Calculated properties

compound	case	method	remark	C 1s CLS referenced to C bonded to 3 H and N in free Hf(NMe2)4, average of 8 like atoms [eV]
hydroxylated α-cristobalite SiO$_{2}$(101) (single silanols, 4.9 OH/nm²)	C atom (in C6H20HfLaN3O2; bonded to 3 H, N and La) of the adsorbed product of the step La-O-H* + Hf(NMe2)4 → La-O-Hf(NMe2)3* + HNMe2 (earlier: LaCp3 binds at O-H and loses Cp as CpH, then H2O replaces the grafted group's Cp with OH, releasing CpH (twice)), areal coverage of 0.61 per square nanometer	HSE06 ΔSCF on r2SCAN+rVV10 geometries	not checked against measurements; the product may have lower forms; less sure, as electrons probably drifted into a level that the hole pulls down	0.88